Calculated properties

| formula | symmetry | functional | remark | formation energy [eV/atom] |
|---|---|---|---|---|
| Tl2Po | #143 | BEEF-vdW | doubtful | -0.2 |